According to r²SCAN+U, monoclinic MnVF4 in P21/c, no. 14 has a mean Bader charge on manganese atoms of 1.66 e, a mean Bader charge on vanadium atoms of 1.63 e and a mean Bader charge on fluorine atoms of -0.82 e. According to r²SCAN+U, FeCrV4O12 in C2 has a stiffness coefficient c44 of 44.1 GPa, a stiffness coefficient c55 of 39.5 GPa, a stiffness coefficient c66 of 55.3 GPa, a stiffness coefficient c15 of -5.7 GPa, a stiffness coefficient c25 of -21.8 GPa and a stiffness coefficient c35 of -13.4 GPa. At the r²SCAN+rVV10 level, monoclinic ordered Zr2Te2.5Se0.5 in C2/m, no. 12 shows a 450 nm reflectance of 30 %, a 550 nm reflectance of 48 %, a 633 nm reflectance of 52 % and a 650 nm reflectance of 54 %. At the r²SCAN level, tetragonal Y5Rh2In in I4/mcm, no. 140 shows a minimum yttrium–rhodium bond distance d_min of 2.87 angstrom and a minimum yttrium–indium bond distance d_min of 3.31 angstrom. At the r²SCAN level, hexagonal SrPd4B in P6/mmm, no. 191 shows an E_f of -0.55 eV/atom. At the r²SCAN+rVV10 level, orthorhombic Ba3InAs3 in Cmce, no. 64 shows a VB1–VB2 splitting of 0.00 eV. According to r²SCAN, monoclinic ReN2 in P21/c, no. 14 has a bulk modulus divided by modulus of rigidity of 1.51, a longitudinal elastic wave velocity (vl) of 7.62 km s⁻¹, a shear sound velocity of 4.52 km s⁻¹, a Debye-averaged speed of sound of 5.00 km s⁻¹, a Debye temperature θD of 717 K and a minimum phonon thermal conductivity of 2.1 W/mK. At the r²SCAN+U+rVV10 level, monoclinic CoPtCl6 in C2/c, no. 15 shows a paramagnetic Curie temperature θp of -4.1 K. According to r²SCAN, tetragonal HoRh2B2C in I4/mmm, no. 139 has an ε′(633 nm) of 2.6 and an imaginary part of the relative permittivity at 633 nm of 18. According to r²SCAN, monoclinic Y2NbC2 in C2/c, no. 15 has a mean imaginary part of the interband dielectric function from 800 to 2500 nm of 23. According to r²SCAN+rVV10, triclinic C12H8ClN3OS in P-1, no. 2 has an E_above_hull of 325 meV atom⁻¹, a cohesive energy per atom of 5.12 eV/atom and a density of 1.56 g/cm3. At the r²SCAN shifted to the HSE06 gap level, monoclinic TlCoTiS3 in P21/m, no. 11 shows a computed offset of the absorption onset above the band gap of 0.13 eV, a direct-transition absorption onset at α = 10 × 10⁴ cm⁻¹ of 1.72 eV, an optical absorption coefficient for vertical transitions at a wavelength of 589 nm of 26 per μm and an ideal solar cell efficiency η (thickness L = 0.5 μm, direct absorption) of 28.3 %. According to r²SCAN, tetragonal FeIr4Zn2Ge in P4/mmm, no. 123 has a mean Bader atomic volume of iron of 9.3 Å³, a mean Bader atomic volume of iridium of 17.4 Å³, a mean Bader atomic volume of zinc of 9.4 Å³ and a mean Bader atomic volume of germanium of 10.8 Å³. At the r²SCAN+rVV10 level, Na2SrZrCl8 in P2/m shows a mean Bader charge on sodium atoms of 0.89 e, a mean Bader charge on strontium atoms of 1.64 e, a mean Bader charge on zirconium atoms of 2.47 e and a mean Bader charge on chlorine atoms of -0.74 e. According to r²SCAN+rVV10, Np-237 Mossbauer data on monoclinic Na2ScNpTe4 in P2/m, no. 10 has a Np Mössbauer isomer shift with respect to NpAl2 of 23 mm/s. According to r²SCAN, rhombohedral BaMo6Se8 in R-3, no. 148 has a mean Bader charge on barium atoms of 1.50 e, a mean Bader charge on molybdenum atoms of 0.85 e and a mean Bader charge on selenium atoms of -0.83 e. At the r²SCAN+rVV10 level, RbGaHfBr6 in P-31c shows a zz component of the Br electric-field-gradient tensor in its principal axis system of 13.3 ×10²¹ V/m², a quadrupole asymmetry parameter for bromine of 0.63, a magnitude of e²qQ/h at the Br site of 99.6 MHz and a position of the highest-frequency peak in the bromine NQR spectrum of 53.0 MHz. At the r²SCAN level, monoclinic Nb4Ir3Pt in P2/m, no. 10 shows a stiffness coefficient c11 of 460 GPa, a stiffness coefficient c12 of 173 GPa, a stiffness coefficient c13 of 183 GPa, a stiffness coefficient c22 of 445 GPa, a stiffness coefficient c23 of 161 GPa and a stiffness coefficient c33 of 461 GPa. According to r²SCAN+rVV10, tetragonal CuHg2GaSe4 in I-4, no. 82 has a 3d-projected electron count per Cu site in the occupied bands of 9.8, an occupied Cu 3d band center relative to the Fermi level of -1.74 eV, a 5d-projected electron count per Hg site in the occupied bands of 10, an occupied Hg 5d band center relative to the Fermi level of -7.07 eV, a 4s-projected electron count per Ga site in the occupied bands of 1.1 and an occupied Ga 4s band center relative to the Fermi level of -7.99 eV. At the r²SCAN+U level, monoclinic K3MnO3 in P21/c, no. 14 shows a hole effective mass along [101] of 12 mₑ and a hole effective mass along the b axis of 30 mₑ. According to HSE, orthorhombic Pt2ZrGe in Cmcm, no. 63 has a computed band-gap energy of 0.00 eV. At the HSE level, Li2Sr3Mg2Bi4 in P-3m1 shows a computed band-gap energy of 1.12 eV. At the r²SCAN+rVV10 level, hexagonal SrAgSb in P63/mmc, no. 194 shows a VB1–VB2 splitting of 0.00 eV. At the r²SCAN level, orthorhombic Ba4AgAu3 in Pmm2, no. 25 shows a ħω_p of 3.74 eV, a √⟨v_F²⟩ of 5.03 ×10⁵ m/s, a resistivity–mean free path product (ρλ) of 18.6 ×10⁻¹⁶ Ω m², a lowest free-carrier plasma energy of 2.84 eV, an ωp,max of 4.51 eV and a product of bulk resistivity and mean free path (ρ0λ) along the optimal axis of 13.0 ×10⁻¹⁶ Ω m².